[HSE06] B3 AlAs, Be–Be complex (Be_Al–Be_Al), minimum-energy configuration at every charge state (remark: the pair may not be bound; not checked against measurements): transition level above valence band (-1/-2) = 0.42 eV, pressure coefficient of the transition level's height above the valence band (-1/-2) = -3 meV/GPa, pressure coefficient of the transition level's depth below the conduction band (-1/-2) = -19 meV/GPa
[PBEsol] diffusion of the pair of substitutional Ge and a vacancy on Ni sites along the Σ5 (310)[001] symmetric tilt grain boundary in CsCl-type NiAl (remark: not checked against measurements; a path might leave an antisite behind; a lower path may exist): migration barrier (along [1-30]) = 4.09 eV, migration barrier in the easiest direction minus the bulk's = -1.53 eV, migration barrier in the easiest direction minus the bulk's, plus the segregation energy = -3.43 eV
[HSE06] monoclinic Ga2O3, C–Ti complex (C_O–Ti_Ga), charge 0, spin 1/2, on the Ga site with 6 O at a mean 2.00 Å and the O site with 3 Ga at a mean 1.87 Å, about Cs symmetry, nucleus: O with 3 Ga at 1.84 to 1.96 Å, 3.02 Å from the atom with the most spin (remark: this charge is never the stable one): isotropic ¹⁷O hyperfine coupling a = -8.76 MHz, axial ¹⁷O hyperfine coupling b (A∥ = a + 2b) = -3.85 MHz, quadrupole coupling eQVzz/h of ¹⁷O = 6.49 MHz, field-gradient asymmetry η = 0.00, net spin on the atom (in its Voronoi cell) = 0.027 electrons, net s spin on the atom (in its PAW sphere) = 0.001 electrons
[r²SCAN] amorphous oxide with a metal composition of In:Ga:Zn = 1:2:1, O atom (bonded to 1 In, 1 Ga and 1 Zn; 3.94 Å from the defect) at an O vacancy with two H 2.2 and 4.7 Å away (charge +2; as one H on metal and a hydroxyl; the missing O was bonded to 2 In, 1 Ga and 1 Zn; the metals nearest to the vacant site are Zn at 2.0 Å, Ga at 2.1 Å, In at 2.5 Å, In at 2.9 Å and Ga at 3.2 Å) (remark: not checked against measurements; a learned potential made the glass; without the cell's charged background, about 0.2 eV higher per unit of positive charge; with the core hole its sign may differ): initial-state O 1s binding-energy shift (relative to its element's mean in the defect-free film) = -0.13 eV, initial-state O 1s binding-energy shift (relative to the same atom without the defect) = -0.21 eV
[r²SCAN] amorphous In-Ga-Zn oxide (In:Ga:Zn = 2:3:1), O atom (bonded to 1 In, 1 Ga and 1 Zn; 3.02 Å from the defect) at interstitial H (charge +1; as a hydroxyl; nearest metals Zn at 2.3 Å, Zn at 2.4 Å, Ga at 2.4 Å, Ga at 2.5 Å and In at 3.0 Å) (remark: such values missed their lab check; a learned potential made the glass): quadrupole coupling C_Q of ¹⁷O = 4.44 MHz, field-gradient asymmetry η = 0.37
[LAK on r2SCAN geometries] amorphous indium-gallium oxide (3:1 In:Ga), O atom (bonded to 4 In; 3.70 Å from the defect) at an O vacancy holding two H (charge 0; as two H on metals; the missing O was bonded to 3 In and 1 Ga; nearest metals In at 2.1 Å, Ga at 2.2 Å, In at 2.3 Å, In at 2.4 Å and In at 3.3 Å) (remark: such values missed their lab check; a learned potential made the glass): quadrupole coupling C_Q of ¹⁷O = -1.71 MHz
[harmonic transition-state theory on optB88-vdW//rev-vdW-DF2] reaction Ru(PhEt)(chd)* + O* → Ru(cyclo[C(CH2CH2)CHCHCHCHCH])(chd)* + OH* on Ru(10-15), PhEt: ethylbenzene, chd: 1,3-cyclohexadiene (remark: the same calculation in rev-vdW-DF2 missed its lab check on barriers; a bond is so stretched that an adsorbate may be little more than its pieces): log10 of the backward rate constant in s⁻¹ (300 °C, per site at unit coverages) = 0.7
[r2SCAN+rVV10//rev-vdW-DF2] MeCp-precovered Ir(111) (1.9 ligands/nm²) with adsorbed C2H5, periodic surface cell of 1.61 square nanometres (remark: the same calculation in rev-vdW-DF2 missed its lab check on clean surfaces): formation energy (against CH4(g) and H2(g)) = 0.88 eV
[RPBE] Ag diffusion along the coincidence interface of Cu(111) with Ti(0001), 4:3 coincidence cell, rotation angle 30°, Ti strained by -0.6% and -0.6% (remark: the same calculation in r2SCAN missed its lab check; an idealized interface): energy of the substitutional Ag above the most stable state of Ag there = 0.00 eV, energy of the pair of substitutional Ag and a vacancy on Cu sites above the most stable state of Ag there = 0.60 eV
[DD-PBE0] a-In-Ga-Mg-O (In:Ga:Mg = 1:1:1) containing an H_i defect, averaged across sites (remark: a learned potential made the glass; not checked against measurements; in r2SCAN it would probably ionise first at some sites): lowest single-hop barrier (charge -1, H moves among the metals) = 0.89 eV
[PBEsol] sinoite (N2OSi2), interstitial Ni (Ni_i) diffusion, path: the lowest for long-range travel along one line, charge +1 (remark: a rival form or path lies close; not checked against measurements): migration volume (positive if pressure raises the barrier) = 4.8 Å³
[PBE0-D3(BJ)/SMD//B3LYP-D4] aqueous cleavage of the Ge-Si bond of GeH2-Si on an edge of a ten-atom cage cut from silicon and capped with H, as on a (100) face, with Si elsewhere (a cluster model of SiGe) by HF2⁻, direct reaction in 1 M etchant without forming an adduct, 3 extra explicit solvent waters (remark: this method missed its lab check; ωB97M-V's barriers for Ge and SiGe are far above those from measured etch rates): Gibbs energy barrier at 25 °C (largest rise from the reactants or any minimum reached first) = 165.7 kJ/mol, log10 of the Eyring rate per bond in s⁻¹ (25 °C, 1 mol/L of etchant) = -16.2
[HSE06-D3(BJ)//r2SCAN+rVV10] fluorinated wurtzite ZnO(10-10), with 11.9 F per nm², ligand transfer F* + SiFCl3 → Cl* + SiF2Cl2, which hands Cl to a top Zn atom (originally bonded to 4 F and 1 O), 1.34 nm² cell (remark: not checked against measurements; the surface is metastable, as it has a lower form): adsorption energy before reaction (negative if bound) = -0.55 eV, reaction energy (from the separated reactants to the separated products) = -1.10 eV, reaction energy (from the separated reactants to the adsorbed products, before desorption) = -1.59 eV, desorption energy of the gaseous product = 0.48 eV
[PBE0-D3(BJ) on r2SCAN+rVV10 geometries] amorphous-phase Zn2SiO4, reaction Si-O + NH3 → Si-NH2 + H-O of one molecule with one Si-O bond, at the bond with the most stable TS found (remark: barely checked against measurements; a learned potential made the glass; probably about 0.2 eV too low, to judge by coupled cluster on molecules; the search is unsure in glasses with a metal; includes the molecule's move from another atom, where it may react more easily): activation barrier (from the molecule's lowest state beside the bond) = 1.08 eV
[PBEsol on HSE06 geometries] zinc-blende Si0.5Ge0.5 (F-43m), Ga–Ga complex (Ga_Si–Ga_Si), an ordered alloy, charge -1, spin 1/2, about C2v symmetry, nucleus: Si with 4 Ge at 2.40 Å, 6.05 Å from the atom with the most spin, mean of 2 alike (remark: the cell is far too small for this state; the isotropic part lacks core polarization): isotropic ²⁹Si hyperfine coupling a = -4.62 MHz, axial ²⁹Si hyperfine coupling b (A∥ = a + 2b) = -2.68 MHz
[HSE06 on r2SCAN geometries] amorphous indium-gallium oxide (2:1 In:Ga), O atom (bonded to 2 In and 1 Ga; 1.64 Å from the defect) at interstitial H (charge +1; as a hydroxyl; nearest metals Ga at 2.3 Å, In at 2.4 Å, Ga at 2.6 Å, In at 3.0 Å and In at 3.4 Å) (remark: such values missed their lab check; a learned potential made the glass; the sign means little, as η is near 1): quadrupole coupling C_Q of ¹⁷O = 2.50 MHz
[HSE06] bixbyite In2O3 (Ia-3), Au substituting for In, In sublattice position coordinated by 6 O atoms, mean separation 2.19 Å, total spin magnetization 1 μB (charge state +1), 0 μB (charge state 0), metastable state of the +1 defect (remark: one charge is never the lowest (negative U); such values missed their lab check): relaxation energy (charge +1, from the geometry of charge 0) = 0.86 eV, Huang Rhys factor (charge +1, from the geometry of charge 0) = 25, effective phonon energy (charge +1, along the +1/0 configuration coordinate) = 29 meV, relaxation energy (charge 0, from the geometry of charge +1) = 1.05 eV, Huang Rhys factor (charge 0, from the geometry of charge +1) = 33, effective phonon energy (charge 0, along the +1/0 configuration coordinate) = 28 meV
[r2SCAN molecular dynamics] Si(100)-(2×1):F with one F per dimer Si atom, one impact of a neutral 75 eV Ar atom, normal incidence (polar angle 0°), aim point 0.1 Å from the centre of the widest inter-atomic gap at the top, impact parameters 1.89 Å to Si 1.2 Å below the top and 0.15 Å to Si 2.5 Å below the top, slab temperature 0 K (remark: one trajectory, not a mean): closest approach of the projectile to any F atom = 2.70 Å, closest approach of the projectile to any Si atom = 1.27 Å, greatest recoil energy of any of the slab's Si atoms = 60.13 eV, greatest recoil energy of any of the slab's F atoms = 0.18 eV
[PBE0-D3(BJ)//ωB97X-D3(BJ)] the reactant complex of the gas-phase protolysis WO(NH2)2Cl2 + NH3 → WO(NH2)3Cl + HCl, singlet (remark: not checked against measurements): enthalpy at 298 K relative to the separated reactants = -71.9 kJ/mol
[ωB97M-V/SMD//B3LYP-D4] the aqueous cleavage of the Si-O bond of Si(OSi(OH)3)F2-OSi(OH)3 (a cluster model of SiO2) by water (helped by H3PO4), 3 further explicit waters, etchant at 1 mol/L, associative path (remark: this method missed its lab check): gas-phase electronic part of the Gibbs energy barrier at 25 °C = -27.5 kJ/mol, continuum solvation part of the Gibbs energy barrier at 25 °C = 5.2 kJ/mol, zero-point part of the Gibbs energy barrier at 25 °C = 7.3 kJ/mol, thermal enthalpy part of the Gibbs energy barrier at 25 °C = -7.1 kJ/mol, entropic (-TΔS) part of the Gibbs energy barrier at 25 °C = 74.6 kJ/mol
[PBEsol] 3-atom Sn cluster on the bare RuO2(110) surface, adsorption only, no surface reaction (remark: the same calculation in r2SCAN+rVV10 missed its lab check; the slab's magnetism may be an artefact): energy of the heaped or upright form less the flat-lying form = 1.89 eV
[HSE06] wurtzite AlN (P63mc), Zr on Al's site next to a vacancy of N, charge -1, spin 1/2, about Cs symmetry, nucleus: N with 4 Al at 1.85 to 1.94 Å, 3.71 Å from the atom with the most spin, mean of 2 alike: principal ¹⁴N hyperfine value (smallest in size) = 1.52 MHz, principal ¹⁴N hyperfine value (middle in size) = 1.72 MHz, principal ¹⁴N hyperfine value (largest in size) = 3.31 MHz, core-polarization part of the isotropic ¹⁴N hyperfine coupling = -0.34 MHz
[r2SCAN molecular dynamics] hexagonal GaN (P63mc), recoiling N atom, wurtzite, coordinated by 4 Ga, 192-atom supercell at 0 K, recoil direction about 3° from [11-20] and 38° from the direction to a bonded neighbor, impact parameter 0.2 Å with the N atom 3.2 Å ahead, single trajectory at a recoil energy of 15.7 eV: time of the highest potential energy = 78.3 fs, distance of the struck atom from its site (at the highest potential energy) = 2.37 Å, closest Ga-Ga approach in the cell = 2.72 Å, closest Ga-N approach in the cell = 1.45 Å, closest N-N approach in the cell = 1.28 Å
[binary-encounter-Bethe (BEB) theory on G0W0 levels//ωB97X-D3(BJ)] gaseous MeCH=NH, name: ethanimine (remark: this method missed its lab check): peak total electron-impact ionization cross section = 7.65 Å²
[r²SCAN] hexagonal Si2V (P6222), free-standing 0.95 nm diameter [0001] nanowire, 36 atoms/cell, cell formula V12Si24, 300 K, I ∥ wire axis (remark: not checked against measurements; magnetic here, unlike the bulk, perhaps spuriously): ballistic conductance = 1.20 G₀, ballistic conductance per cross-sectional area = 0.130 ×10¹⁵ S/m², ratio to the bulk's ballistic conductance per area = 0.323, ratio to the bulk's conductivity (at the same constant relaxation time) = 0.153, share of the ballistic conductance in the majority spin channel = 50 %
[ωB97M-V//r2SCAN+rVV10 with a CCSD(T) cluster correction] H-covered 4H-SiC(0001) with bilayer steps, apart from the reacting sites, reaction SiH3* + H* → SiH2* + H2(g) (elimination from an adsorbed fragment; the group's H leaves with the other site's H) at an atom of a step's edge and a top atom bonded to it (C-SiH3 and Si-H), 2.62 nm² simulation cell (remark: not checked against measurements): reaction energy (to the separated products) = 1.97 eV, reaction energy (to the adsorbed products, before desorption) = 1.93 eV, desorption energy of the gaseous product = 0.04 eV
[r2SCAN with semicore states] amorphous indium-zinc oxide (5:1 In:Zn), O atom (bonded to 4 In at 2.07 to 2.23 Å), defect-free, melt-quenched sample 4 (remark: such values missed their lab check; a learned potential made the glass): quadrupole coupling C_Q of ¹⁷O = -2.99 MHz
[PBE0-D3(BJ)//ωB97X-D3(BJ)] gas-phase dissociative ionization e⁻ + Hf(SiCl3)(NMe2)3 → Hf(NMe2)3⁺ + SiCl3 + 2 e⁻ (remark: not checked against measurements): thermochemical threshold energy at 0 K = 8.73 eV
[r2SCAN+rVV10] Q³ α-cristobalite SiO2(101) surface (4.9 SiOH nm⁻²), band of the O-H stretch of OH bonded to Si (one mode per cell) at the reacting site before the step O-SiMe3* + ZrCp(NMe2)3 → O-Zr(C5H5)(NMe2)2* + SiMe3(NMe2) (earlier: SiMe3(NMe2) binds at O-H and loses NMe2 as HNMe2), slab model with a cell area of 1.6 nm² (remark: such values missed their lab check in r2SCAN+rVV10): harmonic wavenumber = 3783 cm-1, anharmonic wavenumber (Morse estimate) = 3595 cm-1, harmonic wavenumber with D in place of H = 2755 cm-1
[B3LYP-D4/C-PCM] second transition state in the aqueous cleavage of the Si-O bond of Si(CH2SiH3)(OH)2-OSiH3 (a cluster model of a low-k film or a silane's monolayer) by water (helped by H3PO4), 3 further explicit waters, etchant at 1 mol/L, associative path; at this point: Si-O breaks and H transfer: Si-O distance (bond to the leaving group) = 1.977 Å, magnitude of the imaginary frequency = 641 cm-1
[r2SCAN+rVV10//rev-vdW-DF2] CH3CH(CH3)OH(ad) → CH3CH(CH2)OH(ad) + H(ad) on Mo(110) with toluene precoverage 1.1 nm⁻², periodic surface cell of 1.75 square nanometres (remark: the same calculation in rev-vdW-DF2 missed its lab check on clean surfaces' barriers; the clean surface's cell may differ in width): energy of the transition state less that on the clean surface, both relative to the gas = 0.26 eV
[HSE06 (relaxed in HSE06) + transition-state theory with r2SCAN prefactors] interstitial hydrogen in amorphous indium zinc oxide (In:Zn = 1:1), realization no. 1 of the 162-atom cell (remark: a learned potential made the glass; the activation energy is too high, to judge by measurements): log10 of the defect's diffusivity in cm²/s (charge +1, at 100 °C) = -16.0, log10 of the defect's diffusivity in cm²/s (charge +1, at 200 °C) = -13.0, log10 of the defect's diffusivity in cm²/s (charge +1, at 300 °C) = -11.1, log10 of the defect's diffusivity in cm²/s (charge +1, at 400 °C) = -9.7